When Pt2CuAl in P2/m, no. 10 is calculated with r2SCAN, the average DOS within approximately ±0.2 eV of the Fermi level is 0.463 states/eV per atom and the avg. Fermi velocity vF is 5.371 10⁵ m/s.
When Mg2IrZnO6 in R3, no. 146 is calculated with PBEsol, the average DOS within approximately ±0.2 eV of the Fermi level is 0.700 states/eV per atom.
When Hf3B2 in P4/mbm is calculated with r2SCAN, the average DOS within approximately ±0.2 eV of the Fermi level is 0.876 states/eV per atom.
When LaNiCd in P-62m, no. 189 (constrained to the LaNiIn lattice) is calculated with PBEsol, the average DOS within approximately ±0.2 eV of the Fermi level is 0.722 states/eV per atom.
When CoPd4Zn in P4/mmm, no. 123 is calculated with rVV10, the average DOS within approximately ±0.2 eV of the Fermi level is 0.827 states/eV per atom, the spin polarization near the Fermi level is -57.50 %, the arithmetic mean of the Voigt and Reuss shear moduli is 53.22 GPa, the Young's modulus (Voigt–Reuss–Hill average) is 143.5 GPa, the second-order elastic constant C11 is 232.1 GPa and the second-order elastic constant C12 is 91.83 GPa.
When ZrNbSnS6 in Cm, no. 8 is calculated with OFR2, the average DOS within approximately ±0.2 eV of the Fermi level is 0.320 states/eV per atom.
We ran PBEsol on CoIr2Si4 in C2/m, no. 12 and found that its average DOS within approximately ±0.2 eV of the Fermi level is 0.339 states/eV per atom, its spin polarization near the Fermi level is 3.57 % and its highest spin moment of any atom is 0.339 μ_B.
We ran PBEsol on ZrCuAl in Imma, no. 74 (uniaxial strain ε = +1.5% along [010]) and found that its average DOS within approximately ±0.2 eV of the Fermi level is 1.144 states/eV per atom, its strain energy Es is 2.299 meV per atom and its longitudinal stress in uniaxial tension (+) or compression (−) is 3.055 GPa.